First-principles data

DFT-r2SCAN gives Cd2Zn2S3Te (R3m) (-2% biaxial strain in the (0001) plane) a frequency of the lowest Γ-point optical mode (negative values denote imaginary frequencies) of 20.78 cm^-1.

r²SCAN+rVV10 gives MoVTe4 (#187) (-4.5% uniaxial deformation along [1-100]) a frequency of the lowest Γ-point optical mode (negative values denote imaginary frequencies) of 21.78 cm^-1.

rVV10 gives Pb2Te3 (#166) a frequency of the lowest Γ-point optical mode (negative values denote imaginary frequencies) of 40.15 cm^-1.

DFT-r2SCAN gives InGa2BSb3P (Cm) a frequency of the lowest Γ-point optical mode (negative values denote imaginary frequencies) of 34.54 cm^-1.

DFT-PBEsol gives LaCuTe (#129) a frequency of the lowest Γ-point optical mode (negative values denote imaginary frequencies) of -47.08 cm^-1.

DFT-r2SCAN gives InAl2B2As5 (#160) a frequency of the lowest Γ-point optical mode (negative values denote imaginary frequencies) of 40.79 cm^-1.

DFT-PBEsol predicts that potassium aluminum molybdate (KAlMo2O8) (#164) has a frequency of the lowest Γ-point optical mode (negative values denote imaginary frequencies) of 41.82 cm^-1.

DFT-r2SCAN predicts that Al2PSb (R3m) (at 4 GPa) has a frequency of the lowest Γ-point optical mode (negative values denote imaginary frequencies) of 72.96 cm^-1 and a lattice thermal conductivity κ⊥ (normal to c) at 300 K of 46.01 W m-1 K-1.

PET-MAD-S 1.6 (machine-learned potential) gives AlLa2Y (#119) a frequency of the lowest Γ-point optical mode (negative values denote imaginary frequencies) of 21.45 cm^-1.

DFT-PBEsol predicts that LaZn2P2 (#139) (same cell size and shape as LaCu2P2) has a frequency of the lowest Γ-point optical mode (negative values denote imaginary frequencies) of 113.3 cm^-1.

DFT-HSE06 predicts that Rb2PdF3Cl (#38) ([001]–[010] shear strain: +6.75%) has a frequency of the lowest Γ-point optical mode (negative values denote imaginary frequencies) of 53.95 cm^-1.

r²SCAN+rVV10 predicts that Ge2LaNbO6 (#146) has a frequency of the lowest Γ-point optical mode (negative values denote imaginary frequencies) of -53.35 cm^-1.